Ir3Rh3Al8 [Pm]
functional: r2SCAN meta-GGA
calculated band gap Eg: 0.00 eV

Cs2AgNbS4 [Fddd], (010) surface, 7.0 Å film
functional: HSE06 hybrid DFT
calculated band gap Eg: 3.08 eV

orthorhombic Ca2AgN [Cmcm, No. 63], (110)-oriented surface, t_film = 10.4 Å
functional: HISS
calculated band gap Eg: 0.00 eV

tetragonal LaFeSi [P4/nmm, No. 129]
functional: HSEsol
calculated band gap Eg: 0.00 eV

MgHg2STe2 [P1]
functional: HISS
calculated band gap Eg: 1.21 eV

MgAuZn2 [I4/mmm], (100) surface, 8.1 Å film
functional: HISS+SOC
calculated band gap Eg: 0.00 eV

tetragonal RuNbO4 [P-421m, No. 113]
functional: SG4
calculated band gap Eg: 0.00 eV

hexagonal TiZnGa [P-6m2, No. 187], (11-20)-oriented surface, t_film = 12.5 Å
functional: HSE06 hybrid DFT
calculated band gap Eg: 0.00 eV